Calculated properties

According to DFT (PBE), a sheet of GeCl2 has an ionization energy of 7.2 eV. At the HSE06@PBE level, a freestanding sheet of cadmium indium aluminum telluride CdInAlTe4 shows an ionization energy of 4.9 eV. According to DFT (PBE), a freestanding sheet of zirconium selenide ZrSe2 has an ionization energy of 5.6 eV. According to hybrid DFT (HSE06), a freestanding sheet of HfSSe (remark: doubtful) has an ionization energy of 6.2 eV. At the DFT (PBE) level, a freestanding sheet of ordered In0.5Ga0.5NbS2Se2 (remark: doubtful) shows an ionization energy of 5.5 eV. At the rev-vdW-DF2 level, a sheet of Ge4SSeTe2 shows an ionization energy of 4.6 eV. At the HSE06@PBE level, a freestanding sheet of GeBi2Se2Te2 (remark: doubtful) shows an ionization energy of 5.0 eV. According to rSCAN, a sheet of CrMoO6 (remark: doubtful) has an ionization energy of 9.1 eV. At the rVV10 level, a freestanding sheet of indium aluminum gallium selenide In3AlGa2Se6 (remark: doubtful) shows an ionization energy of 6.2 eV. At the DFT (PBEsol) level, a freestanding sheet of ordered Sn0.5Ge0.5O (uniaxial strain εxx = -1.2%, x ∥ shortest lattice vector) shows an ionization energy of 5.5 eV. According to WC, a freestanding sheet of zirconium sulfide ZrS2 (in-plane εxx = εyy = +3%) has an ionization energy of 6.9 eV. At the HSE06+D3(BJ) level, a freestanding sheet of indium telluride In2Te3 (lattice parameters set to Sb2Te3 values) shows an ionization energy of 5.3 eV. At the DFT (PBEsol) level, a freestanding sheet of TlGaSSe (remark: doubtful) shows an ionization energy of 5.0 eV. According to DFT (PBE), a freestanding sheet of MoSSe (uniaxial strain of +3.6% parallel to the shortest primitive vector, no Poisson relaxation) (remark: doubtful) has an ionization energy of 5.2 eV. According to hybrid DFT (HSE06), a freestanding sheet of WSSe (remark: doubtful: the step to a band edge, which was taken from another method's bands, may not hold here) has an ionization energy of 5.5 eV. At the DFT-LDA level, a freestanding sheet of vanadium rhenium sulfide VReS4 shows an ionization energy of 5.8 eV. At the DFT (PBE) level, a freestanding sheet of tin bismuth telluride SnBi2Te4 shows an ionization energy of 5.1 eV. At the rev-vdW-DF2 level, a freestanding sheet of GeSb2Se2Te2 (in-plane εxx = εyy = +3.6%) (remark: doubtful) shows an ionization energy of 6.1 eV. According to PBE+D4, a sheet of LiBr (+0.8% biaxial strain in its plane) has an ionization energy of 7.3 eV. At the PBE+D3 level, a freestanding sheet of thallium gallium telluride TlGaTe2 (remark: doubtful) shows an ionization energy of 5.3 eV. According to DFT (r2SCAN), a sheet of CdZnCl4 (+1% biaxial strain in its plane) has an ionization energy of 8.3 eV. According to DFT (PBEsol), a freestanding sheet of Sc2Se2Te (in-plane εxx = εyy = +3.6%) has an ionization energy of 5.9 eV. At the HSE06@PBE level, a freestanding sheet of ordered Hg0.5Zn0.5I2 shows an ionization energy of 6.5 eV. According to HSE06@PBE, a sheet of Ga2TeSe (remark: doubtful) has an ionization energy of 6.0 eV. At the DFT (r2SCAN) level, a freestanding sheet of GaGe2SbS5 (lattice parameters set to ScGe2SbS5 values) (remark: doubtful) shows an ionization energy of 5.8 eV. According to DFT (r2SCAN), a freestanding sheet of BiSnSbS4 (remark: doubtful) has an ionization energy of 5.9 eV. According to DFT (PBE), a freestanding sheet of In3Ga3Se2STe3 (remark: doubtful) has an ionization energy of 4.7 eV. According to optB88-vdW, a freestanding sheet of Sc2SeTe2 (remark: doubtful) has an ionization energy of 5.6 eV. According to DFT (r2SCAN), a freestanding sheet of titanium selenide TiSe2 (in-plane εxx = εyy = +3%) has an ionization energy of 5.6 eV. According to vdW-DF2, a freestanding sheet of cadmium sulfide CdS has an ionization energy of 5.5 eV. According to DFT (r2SCAN), a freestanding sheet of cesium fluoride CsF has an ionization energy of 5.4 eV. At the PBEsol0 level, a sheet of BAs shows an ionization energy of 5.6 eV.